Simulation summary

At the RPBE level, O at the asymmetric 33.6° grain boundary (-2 -13 5)/(-3 -3 2) (Σ33) in bcc Mo (lowest arrangement found, 2.86 solute atoms per nm²) (remark: not checked against measurements) shows an average segregation energy per solute atom, referenced to the solute's most stable site in bulk Mo (negative = bound) of -2.65 eV.